Within r2SCAN+U, ZnAlMoO4 (space group Cmcm, orthorhombic) is found to have a 11 component of the elastic stiffness tensor in Voigt notation of 293 GPa, a 12 component of the elastic stiffness tensor in Voigt notation of 89.0 GPa, a 13 component of the elastic stiffness tensor in Voigt notation of 103 GPa, a 22 component of the elastic stiffness tensor in Voigt notation of 371 GPa, a 23 component of the elastic stiffness tensor in Voigt notation of 180 GPa and a 33 component of the elastic stiffness tensor in Voigt notation of 309 GPa.
Within r²SCAN, Sr2Fe2Ge2N (space group C2/m, monoclinic) is found to have a 11 component of the elastic stiffness tensor in Voigt notation of 150 GPa, a 12 component of the elastic stiffness tensor in Voigt notation of 25.9 GPa, a 13 component of the elastic stiffness tensor in Voigt notation of 17.5 GPa, a 22 component of the elastic stiffness tensor in Voigt notation of 127 GPa, a 23 component of the elastic stiffness tensor in Voigt notation of 42.9 GPa and a 33 component of the elastic stiffness tensor in Voigt notation of 88.5 GPa.
Ta6C5 (space group C2/m) was studied in r²SCAN, where its 46 component of the elastic stiffness tensor in Voigt notation equals 34.8 GPa.
Within r²SCAN, BaTiSeS2 (space group C2221) (remark: elastically unstable) is found to have a 44 component of the elastic stiffness tensor in Voigt notation of -0.4 GPa, a 55 component of the elastic stiffness tensor in Voigt notation of -5.8 GPa and a 66 component of the elastic stiffness tensor in Voigt notation of 16.5 GPa.
NiSbTe (space group Pmn2_1, orthorhombic) was studied in r²SCAN, where its 44 component of the elastic stiffness tensor in Voigt notation equals 49.6 GPa, its 55 component of the elastic stiffness tensor in Voigt notation equals 35.0 GPa and its 66 component of the elastic stiffness tensor in Voigt notation equals 35.7 GPa.
cubic antiperovskite Ca3AsN was studied in r²SCAN, where its 11 component of the elastic stiffness tensor in Voigt notation equals 153 GPa, its 12 component of the elastic stiffness tensor in Voigt notation equals 23.3 GPa and its 44 component of the elastic stiffness tensor in Voigt notation equals 52.4 GPa.
Hf3Rh2CuAl3 (space group P-62m, hexagonal) was studied in r²SCAN, where its 11 component of the elastic stiffness tensor in Voigt notation equals 258 GPa, its 12 component of the elastic stiffness tensor in Voigt notation equals 98.9 GPa, its 13 component of the elastic stiffness tensor in Voigt notation equals 132 GPa, its 33 component of the elastic stiffness tensor in Voigt notation equals 199 GPa and its 44 component of the elastic stiffness tensor in Voigt notation equals 107 GPa.
Y3Sc4Pt4 (space group Immm, orthorhombic) was studied in r²SCAN, where its 44 component of the elastic stiffness tensor in Voigt notation equals 13.9 GPa, its 55 component of the elastic stiffness tensor in Voigt notation equals 20.0 GPa and its 66 component of the elastic stiffness tensor in Voigt notation equals 36.5 GPa.
Sc3Co2Sn4 (space group C2/m, monoclinic) was studied in r²SCAN, where its 11 component of the elastic stiffness tensor in Voigt notation equals 117 GPa, its 12 component of the elastic stiffness tensor in Voigt notation equals 71.9 GPa, its 13 component of the elastic stiffness tensor in Voigt notation equals 42.3 GPa, its 22 component of the elastic stiffness tensor in Voigt notation equals 157 GPa, its 23 component of the elastic stiffness tensor in Voigt notation equals 42.6 GPa and its 33 component of the elastic stiffness tensor in Voigt notation equals 158 GPa.
Within r²SCAN, Sr4CaYCu4Ga2O14 (space group C2, monoclinic) is found to have a 11 component of the elastic stiffness tensor in Voigt notation of 187 GPa, a 12 component of the elastic stiffness tensor in Voigt notation of 75.3 GPa, a 13 component of the elastic stiffness tensor in Voigt notation of 81.4 GPa, a 22 component of the elastic stiffness tensor in Voigt notation of 254 GPa, a 23 component of the elastic stiffness tensor in Voigt notation of 83.3 GPa and a 33 component of the elastic stiffness tensor in Voigt notation of 223 GPa.
TiV2O7 (space group Pa-3, cubic) was studied in r²SCAN, where its 11 component of the elastic stiffness tensor in Voigt notation equals 135 GPa, its 12 component of the elastic stiffness tensor in Voigt notation equals 34.1 GPa and its 44 component of the elastic stiffness tensor in Voigt notation equals 32.2 GPa.
NbFe4Pd (space group F-43m, cubic) was studied in r²SCAN, where its 11 component of the elastic stiffness tensor in Voigt notation equals 270 GPa, its 12 component of the elastic stiffness tensor in Voigt notation equals 139 GPa and its 44 component of the elastic stiffness tensor in Voigt notation equals 112 GPa.
TaWO4 (space group Cmmm, orthorhombic) was studied in r2SCAN+U, where its 11 component of the elastic stiffness tensor in Voigt notation equals 509 GPa, its 12 component of the elastic stiffness tensor in Voigt notation equals 24.0 GPa, its 13 component of the elastic stiffness tensor in Voigt notation equals 235 GPa, its 22 component of the elastic stiffness tensor in Voigt notation equals 437 GPa, its 23 component of the elastic stiffness tensor in Voigt notation equals 129 GPa and its 33 component of the elastic stiffness tensor in Voigt notation equals 428 GPa.
CaP2O6 (calcium metaphosphate) (space group Cc, monoclinic) was studied in r²SCAN, where its 44 component of the elastic stiffness tensor in Voigt notation equals 41.0 GPa, its 55 component of the elastic stiffness tensor in Voigt notation equals 45.9 GPa, its 66 component of the elastic stiffness tensor in Voigt notation equals 40.3 GPa, its 15 component of the elastic stiffness tensor in Voigt notation equals 16.5 GPa, its 25 component of the elastic stiffness tensor in Voigt notation equals -12.3 GPa and its 35 component of the elastic stiffness tensor in Voigt notation equals 20.3 GPa.
Hf2Ni7 (space group C2/m, monoclinic) was studied in r²SCAN, where its 11 component of the elastic stiffness tensor in Voigt notation equals 345 GPa, its 12 component of the elastic stiffness tensor in Voigt notation equals 162 GPa, its 13 component of the elastic stiffness tensor in Voigt notation equals 120 GPa, its 22 component of the elastic stiffness tensor in Voigt notation equals 333 GPa, its 23 component of the elastic stiffness tensor in Voigt notation equals 131 GPa and its 33 component of the elastic stiffness tensor in Voigt notation equals 363 GPa.
Within r²SCAN, HfMn2Si2 (space group I4/mmm, tetragonal) is found to have a 11 component of the elastic stiffness tensor in Voigt notation of 244 GPa, a 12 component of the elastic stiffness tensor in Voigt notation of 162 GPa, a 13 component of the elastic stiffness tensor in Voigt notation of 99.6 GPa, a 33 component of the elastic stiffness tensor in Voigt notation of 271 GPa, a 44 component of the elastic stiffness tensor in Voigt notation of 112 GPa and a 66 component of the elastic stiffness tensor in Voigt notation of 144 GPa.
K3Cu8S6 (space group C2/m, monoclinic) was studied in r²SCAN, where its 44 component of the elastic stiffness tensor in Voigt notation equals 15.7 GPa, its 55 component of the elastic stiffness tensor in Voigt notation equals 13.1 GPa, its 66 component of the elastic stiffness tensor in Voigt notation equals 19.5 GPa, its 15 component of the elastic stiffness tensor in Voigt notation equals 2.7 GPa, its 25 component of the elastic stiffness tensor in Voigt notation equals 4.5 GPa and its 35 component of the elastic stiffness tensor in Voigt notation equals 14.1 GPa.
Sr2Pd4CuSn3 (space group P-4m2, tetragonal) was studied in r²SCAN, where its 11 component of the elastic stiffness tensor in Voigt notation equals 108 GPa, its 12 component of the elastic stiffness tensor in Voigt notation equals 55.4 GPa, its 13 component of the elastic stiffness tensor in Voigt notation equals 80.9 GPa, its 33 component of the elastic stiffness tensor in Voigt notation equals 106 GPa, its 44 component of the elastic stiffness tensor in Voigt notation equals 18.6 GPa and its 66 component of the elastic stiffness tensor in Voigt notation equals 13.0 GPa.
MgMo2O7 (magnesium dimolybdate) (space group P2_1/c, monoclinic) was studied in r²SCAN, where its 46 component of the elastic stiffness tensor in Voigt notation equals -7.8 GPa.
Within r²SCAN, YAg(CO3)2 (space group C2/c, monoclinic) is found to have a 44 component of the elastic stiffness tensor in Voigt notation of 0.5 GPa, a 55 component of the elastic stiffness tensor in Voigt notation of 41.7 GPa, a 66 component of the elastic stiffness tensor in Voigt notation of 64.7 GPa, a 15 component of the elastic stiffness tensor in Voigt notation of 10.9 GPa, a 25 component of the elastic stiffness tensor in Voigt notation of 3.9 GPa and a 35 component of the elastic stiffness tensor in Voigt notation of 41.6 GPa.
Ta2IrTe6 (space group C2/m, monoclinic) was studied in r2SCAN+rVV10, where its 11 component of the elastic stiffness tensor in Voigt notation equals 47.2 GPa, its 12 component of the elastic stiffness tensor in Voigt notation equals 26.9 GPa, its 13 component of the elastic stiffness tensor in Voigt notation equals 44.3 GPa, its 22 component of the elastic stiffness tensor in Voigt notation equals 103 GPa, its 23 component of the elastic stiffness tensor in Voigt notation equals 39.5 GPa and its 33 component of the elastic stiffness tensor in Voigt notation equals 88.7 GPa.
KBrF6 (potassium hexafluorobromate) (space group R-3m, rhombohedral) was studied in r²SCAN, where its 11 component of the elastic stiffness tensor in Voigt notation equals 35.9 GPa, its 12 component of the elastic stiffness tensor in Voigt notation equals 18.0 GPa, its 13 component of the elastic stiffness tensor in Voigt notation equals 9.1 GPa, its 33 component of the elastic stiffness tensor in Voigt notation equals 43.7 GPa, its 44 component of the elastic stiffness tensor in Voigt notation equals 7.2 GPa and its 14 component of the elastic stiffness tensor in Voigt notation equals 0.4 GPa.
Sc4IrPt2 (space group R-3m, rhombohedral) was studied in r²SCAN, where its 11 component of the elastic stiffness tensor in Voigt notation equals 203 GPa, its 12 component of the elastic stiffness tensor in Voigt notation equals 91.1 GPa, its 13 component of the elastic stiffness tensor in Voigt notation equals 92.2 GPa, its 33 component of the elastic stiffness tensor in Voigt notation equals 179 GPa, its 44 component of the elastic stiffness tensor in Voigt notation equals 68.2 GPa and its 14 component of the elastic stiffness tensor in Voigt notation equals 14.0 GPa.
Within r2SCAN+rVV10, Ba3AsN (space group P6_3/mmc, hexagonal) (remark: elastically unstable) is found to have a 11 component of the elastic stiffness tensor in Voigt notation of 74.8 GPa, a 12 component of the elastic stiffness tensor in Voigt notation of 18.0 GPa, a 13 component of the elastic stiffness tensor in Voigt notation of 10.9 GPa, a 33 component of the elastic stiffness tensor in Voigt notation of 85.8 GPa and a 44 component of the elastic stiffness tensor in Voigt notation of -7.6 GPa.
Sr2VO(PO4)2 (space group Cc) was studied in r2SCAN+U, where its 46 component of the elastic stiffness tensor in Voigt notation equals 0.2 GPa.
Within r²SCAN, CaAg2(SeO3)2 (space group C2/m, monoclinic) (remark: elastically unstable) is found to have a 11 component of the elastic stiffness tensor in Voigt notation of 108 GPa, a 12 component of the elastic stiffness tensor in Voigt notation of 22.8 GPa, a 13 component of the elastic stiffness tensor in Voigt notation of 64.9 GPa, a 22 component of the elastic stiffness tensor in Voigt notation of 119 GPa, a 23 component of the elastic stiffness tensor in Voigt notation of 52.4 GPa and a 33 component of the elastic stiffness tensor in Voigt notation of 89.3 GPa.
tetragonal Heusler Rh2FeSn was studied in r²SCAN, where its 11 component of the elastic stiffness tensor in Voigt notation equals 283 GPa, its 12 component of the elastic stiffness tensor in Voigt notation equals 147 GPa, its 13 component of the elastic stiffness tensor in Voigt notation equals 164 GPa, its 33 component of the elastic stiffness tensor in Voigt notation equals 288 GPa, its 44 component of the elastic stiffness tensor in Voigt notation equals 97.3 GPa and its 66 component of the elastic stiffness tensor in Voigt notation equals 114 GPa.
Within r2SCAN+rVV10, Sr2LaAgSe4 (space group P2/m, monoclinic) is found to have a 44 component of the elastic stiffness tensor in Voigt notation of 31.1 GPa, a 55 component of the elastic stiffness tensor in Voigt notation of 29.6 GPa, a 66 component of the elastic stiffness tensor in Voigt notation of 19.8 GPa, a 15 component of the elastic stiffness tensor in Voigt notation of -8.7 GPa, a 25 component of the elastic stiffness tensor in Voigt notation of 4.8 GPa and a 35 component of the elastic stiffness tensor in Voigt notation of -2.8 GPa.
C18H18Bi2Br6S4 (space group P-1) was studied in r2SCAN+rVV10, where its 24 component of the elastic stiffness tensor in Voigt notation equals 0.5 GPa, its 25 component of the elastic stiffness tensor in Voigt notation equals -0.4 GPa, its 26 component of the elastic stiffness tensor in Voigt notation equals 0.1 GPa, its 34 component of the elastic stiffness tensor in Voigt notation equals 1.1 GPa, its 35 component of the elastic stiffness tensor in Voigt notation equals -4.7 GPa and its 36 component of the elastic stiffness tensor in Voigt notation equals -3.1 GPa.
SrAg4Si2 (space group Cmmm) was studied in r²SCAN, where its 11 component of the elastic stiffness tensor in Voigt notation equals 131 GPa, its 12 component of the elastic stiffness tensor in Voigt notation equals 71.4 GPa, its 13 component of the elastic stiffness tensor in Voigt notation equals 35.7 GPa, its 22 component of the elastic stiffness tensor in Voigt notation equals 119 GPa, its 23 component of the elastic stiffness tensor in Voigt notation equals 73.4 GPa and its 33 component of the elastic stiffness tensor in Voigt notation equals 131 GPa.
BaPd2In (space group R-3m, rhombohedral) was studied in r²SCAN, where its 11 component of the elastic stiffness tensor in Voigt notation equals 106 GPa, its 12 component of the elastic stiffness tensor in Voigt notation equals 55.6 GPa, its 13 component of the elastic stiffness tensor in Voigt notation equals 26.5 GPa, its 33 component of the elastic stiffness tensor in Voigt notation equals 69.2 GPa, its 44 component of the elastic stiffness tensor in Voigt notation equals 14.0 GPa and its 14 component of the elastic stiffness tensor in Voigt notation equals -0.2 GPa.
ScPdCu4 (space group F-43m, cubic) was studied in r²SCAN, where its 11 component of the elastic stiffness tensor in Voigt notation equals 224 GPa, its 12 component of the elastic stiffness tensor in Voigt notation equals 110 GPa and its 44 component of the elastic stiffness tensor in Voigt notation equals 51.6 GPa.